According to DFT (PBEsol), the (110) tetragonal V4MoPt5 surface [P4/mmm] (5.7 Å thick film) has a surface formation energy of 3.0 J/m².
At the rev-vdW-DF2 level, Be substituting for Bi in rhombohedral BiFeO3 [R3c] (1 in 8) (remark: doubtful: it includes the strain energy of another functional's geometry) shows an energy of substitution of -0.4 eV.
According to r2SCANh, orthorhombic Na3AsS4 [Pmn2_1] has a median photon energy of the optical transitions of 7.729 eV.
According to OFR2, a neutral As vacancy defect (Vac_As) (site 4 of 5) in trigonal In8P3As5 [P3m1] (relative to the pure elements, supercell of 48 atoms) (remark: doubtful: it includes the strain energy of another functional's geometry) has an E_form of 2.6 eV.
At the HSEsol level, the (010) orthorhombic MnNi5 surface [Cmmm] (20.9 Å thick film) (remark: doubtful) shows an E_vac − EF of 4.2 eV.
According to DFT (PBEsol), a neutral Ni antisite on the Ir site (Ni_Ir) (next to 4 Ir and 8 Ni) in tetragonal Ir3Ni4 [I4/mmm] (35-atom supercell) (remark: doubtful) has a M_tot per cell of 3.911 μ_B.
At the SevenNet-l3i5 (machine-learned potential) level, a neutral Sc vacancy (site 1 of 2) in Sc4InAlN6 [P2/m] (24-atom cell, from the pure elements) shows an E_form of 7.3 eV.
At the SOGGA11 level, Bi substituting for Sb in Au7AgIn2Sb2 [I4/mmm] (1 in 4) shows an energy of substitution of 0.1 eV.
At the vdW-DF3-opt1 level, hexagonal WMo3Ru4 [P-6m2] shows a density of states N(E) averaged over approximately EF ± 0.2 eV of 0.895 states/eV per atom.
According to r2SCAN meta-GGA, the (100) tetragonal BaMnFeP2 surface [I-4m2] (7.6 Å thick film) has a nearest-neighbor distance averaged over all atoms of 2.424 angstrom, a slab thickness d between the centres of the outermost atoms of 6.041 angstrom and a shortest interatomic distance of 2.165 angstrom.
According to DFT-LDA, a neutral Al antisite on the As site (Al_As) in orthorhombic Ga2Al2P3As [Cmm2] (32-atom supercell) (remark: doubtful: the moment doesn't fit the electron count, so bands are partly filled on this k-mesh) has a M_tot per cell of 1.012 μ_B and a maximum atom-resolved spin moment of 0.100 μ_B.
At the r2SCAN meta-GGA level, the (010) orthorhombic Pu2Pt surface [Pnma] (8.2 Å thick film) shows a total magnetic moment per atom of 3.9 Bohr magnetons per atom.
According to BEEF-vdW, a neutral native Sr interstitial (Sr_i) in rhombohedral SrPd2In [R-3m] (relative to the pure elements, supercell of 32 atoms) (remark: doubtful: it includes the strain energy of another functional's geometry) has an E_form of 1.3 eV.
According to DFT (PBEsol), tetragonal Y5CuTe4 [I4/m] has a density of states N(E) averaged over approximately EF ± 0.2 eV of 0.470 states/eV per atom, a VRH shear modulus G of 34.50 GPa, an E_Hill of 88.00 GPa, a c11 of 134.1 GPa, a c12 of 39.04 GPa and a c13 of 18.02 GPa.
At the r2SCAN meta-GGA level, Cd replacing In (Cd_In) (next to 1 As and 3 P) in monoclinic In2GaP2As [Cm] (site fraction 1/12) shows a unit-cell edge length a of 13.64 angstrom, a b of 4.073 angstrom, a lattice parameter c of 5.875 angstrom, a mean dopant–neighbour distance over the 4 closest atoms of 2.567 angstrom and a relative change in volume per atom of -0.202 %.
According to r2SCAN meta-GGA, Ti2Si3C5 [Cm] (remark: doubtful) has an electron effective mass m* of 1.12 m₀.
According to B3LYP, orthorhombic BaMg2S3 [Immm] has a calculated largest eigenvalue gap in the neighborhood of the Fermi level of 3.457 eV and a calculated energy of the lowest unoccupied state relative to the highest occupied state of 3.457 eV.
At the r2SCAN meta-GGA level, the (110) Heusler ScNi2Ga surface (4.2 Å thick film) shows a surface formation energy of 1.4 J/m².
At the HSE06 hybrid DFT level, the (010) orthorhombic Ta3W2C5 surface [Immm] (4.4 Å thick film) shows an E_vac − EF of 3.4 eV.
At the r2SCAN meta-GGA level, orthorhombic TaNbNi2Si2 [Pmn2_1] shows a compression modulus of 230 GPa.
At the HSE06 hybrid DFT level, the (110) tetragonal Ta3Mo4Cr surface [P4/mmm] (11.1 Å thick film) (remark: doubtful: it includes the strain energy of another functional's geometry) shows a surface formation energy of 3.0 J/m².
At the r2SCAN meta-GGA level, the (100) surface of Na2InGaSe4 [I-4] (6.7 Å film) shows an ionization energy of 5.6 eV.
At the OFR2 level, As replacing P (As_P) in trigonal La3Rh9P2 [P-3m1] (site fraction 1/4) (remark: doubtful: it includes the strain energy of another functional's geometry) shows an energy of substitution of 1.2 eV.
According to SG4, monoclinic In5AlAs3PSb2 [Pm] has a formation enthalpy of -0.1 eV per atom.